DFT results

Task: estimate the SevenNet-0 (machine-learned potential) result for Mn2PtNi9 [P-3m1].
Answer: elastic constant C44 49.26 GPa, isotropic Poisson ratio (VRH) 0.362, polycrystalline longitudinal sound velocity 5.242 km/s, isotropic aggregate VS 2.437 km/s and elastic-constant Debye temperature TD 362.5 K

Q: What does rev-vdW-DF2 give for LiRhS2 [P-3m1]?
A: The elastic constant C44 is 34.35 GPa, the isotropic Poisson ratio (VRH) is 0.268, the polycrystalline longitudinal sound velocity is 5.298 km/s, the isotropic aggregate VS is 2.981 km/s and the elastic-constant Debye temperature TD is 395.4 K.

Task: estimate the MACE-MPA-0 (machine-learned potential) result for Fe6Ga [R-3m].
Answer: elastic constant C44 68.01 GPa, isotropic Poisson ratio (VRH) 0.312, polycrystalline longitudinal sound velocity 5.954 km/s, isotropic aggregate VS 3.111 km/s and elastic-constant Debye temperature TD 451.1 K

Q: What does MACE-MPA-0 (machine-learned potential) give for IrRhCo2Al4 [P4/mmm]?
A: The elastic constant C44 is 130.1 GPa, the largest normal-mode wavenumber at the simulation cell's Brillouin-zone center is 421.9 cm-1, the alloy formation enthalpy from the P4/mmm parent compounds RhCoAl2 and IrCoAl2 is 0.776 meV per atom, the isotropic Poisson ratio (VRH) is 0.276, the polycrystalline longitudinal sound velocity is 6.441 km/s and the isotropic aggregate VS is 3.583 km/s.

Task: estimate the EAM (force field) result for TiAg4 [I4/m].
Answer: elastic constant C44 49.58 GPa, isotropic Poisson ratio (VRH) 0.365, polycrystalline longitudinal sound velocity 3.976 km/s, isotropic aggregate VS 1.834 km/s and elastic-constant Debye temperature TD 238.1 K

Task: estimate the Stillinger-Weber (force field) result for Hg3S2Se [P3m1].
Answer: elastic constant C44 20.00 GPa, isotropic Poisson ratio (VRH) 0.341, polycrystalline longitudinal sound velocity 3.410 km/s, isotropic aggregate VS 1.675 km/s and elastic-constant Debye temperature TD 188.9 K

Task: estimate the PBEsol result for Sr2PdAg [Fm-3m].
Answer: elastic constant C44 18.71 GPa, isotropic Poisson ratio (VRH) 0.303, polycrystalline longitudinal sound velocity 3.260 km/s, isotropic aggregate VS 1.735 km/s and elastic-constant Debye temperature TD 194.3 K

Task: estimate the EAM (force field) result for Ni8Al [I4/mmm].
Answer: elastic constant C44 126.2 GPa, isotropic Poisson ratio (VRH) 0.313, polycrystalline longitudinal sound velocity 5.759 km/s, isotropic aggregate VS 3.005 km/s and elastic-constant Debye temperature TD 450.8 K

Task: estimate the MACE-MPA-0 (machine-learned potential) result for Ni6ZnGa8 [R-3].
Answer: elastic constant C44 56.60 GPa, isotropic Poisson ratio (VRH) 0.280, polycrystalline longitudinal sound velocity 5.180 km/s, isotropic aggregate VS 2.862 km/s and elastic-constant Debye temperature TD 392.0 K

Q: What does HSE06 give for lanthanum(III) sulfide [R-3c]?
A: The elastic constant C44 is 21.43 GPa, the isotropic Poisson ratio (VRH) is 0.350, the polycrystalline longitudinal sound velocity is 4.542 km/s, the isotropic aggregate VS is 2.181 km/s and the elastic-constant Debye temperature TD is 236.2 K.
When La2S3 (γ, Th3P4-defect structure, I-43d) is measured, the Debye temperature is 320 K.

Q: What does PET-OMat-S (machine-learned potential) give for CaPd4In2Sn [R-3m]?
A: The elastic constant C44 is 14.65 GPa and the isotropic Poisson ratio (VRH) is 0.383.

Task: estimate the MACE-MPA-0 (machine-learned potential) result for NbCoSi [P4/nmm].
Answer: elastic constant C44 109.8 GPa, isotropic Poisson ratio (VRH) 0.277, polycrystalline longitudinal sound velocity 6.777 km/s, isotropic aggregate VS 3.764 km/s and elastic-constant Debye temperature TD 522.8 K

Q: What does PET-OMat-S (machine-learned potential) give for Rb3K2CuAs2 [R-3m]?
A: The elastic constant C44 is 9.48 GPa, the largest normal-mode wavenumber at the simulation cell's Brillouin-zone center is 241.1 cm-1, the isotropic Poisson ratio (VRH) is 0.240, the polycrystalline longitudinal sound velocity is 2.997 km/s, the isotropic aggregate VS is 1.753 km/s and the elastic-constant Debye temperature TD is 178.5 K.

Task: estimate the PET-OMat-S (machine-learned potential) result for CdAlSbS [R3m].
Answer: elastic constant C44 19.18 GPa, isotropic Poisson ratio (VRH) 0.298, polycrystalline longitudinal sound velocity 4.220 km/s, isotropic aggregate VS 2.264 km/s and elastic-constant Debye temperature TD 247.5 K

Task: estimate the PET-OMat-S (machine-learned potential) result for ScFe6Ge4 [R-3m] (remark: not the ground state).
Answer: elastic constant C44 39.12 GPa, isotropic Poisson ratio (VRH) 0.292, polycrystalline longitudinal sound velocity 5.274 km/s, isotropic aggregate VS 2.859 km/s and elastic-constant Debye temperature TD 399.3 K

Q: What does PET-MAD-S 1.6 (machine-learned potential) give for TaZn3 [P63/mmc]?
A: The elastic constant C44 is 42.43 GPa, the isotropic Poisson ratio (VRH) is 0.336, the polycrystalline longitudinal sound velocity is 4.325 km/s, the isotropic aggregate VS is 2.150 km/s and the elastic-constant Debye temperature TD is 293.1 K.